Calculated properties

An O atom (neighbours Ga at 1.84 Å (which has 4 O), Ga at 1.85 Å (4 O), In at 2.21 Å (6 O)) in amorphous InGaZnO4 (defect-free, quenched sample 8) was studied in r2SCAN ΔSCF (remark: not checked against measurements; a learned potential made the glass), where its oxygen 1s core-level binding energy minus its mean value in the film without defects equals 0.45 eV.
Within r2SCAN ΔSCF, an O atom (bonded to 3 Hf at 2.06 to 2.18 Å; 4.4 Å into the monoclinic HfO2(010) from the electrode's outer plane) in a stack of (010)-oriented monoclinic HfO$_{2}$ between two (001)-oriented TiN electrodes (remark: atoms' shifts narrowly missed their lab check; one small model of the interface; the stack has a lower, rebuilt form; the shift's zero is unsure by a few tenths of an eV) is found to have an E$_{B}$ − ⟨E$_{B}$⟩ for O 1s (average taken in monoclinic HfO$_{2}$(010), 3–5.5 Å from the metal) of 0.33 eV.